Within DFT-r2SCAN, orthorhombic La3ZnO6 in Cmc21, orthorhombic is found to have a cell volume per atom of 15.9 Å³ per atom.

cubic BaSrAl4 in F-43m, cubic was studied in DFT-r2SCAN, where its cell volume per atom equals 24.6 Å³ per atom.

Within DFT-r2SCAN, orthorhombic LaCu2Ag in Cmcm, orthorhombic is found to have a cell volume per atom of 20.2 Å³ per atom.

monoclinic Cu2Cl3 in Cc, monoclinic was studied in r2SCAN+U, where its cell volume per atom equals 21.8 Å³ per atom.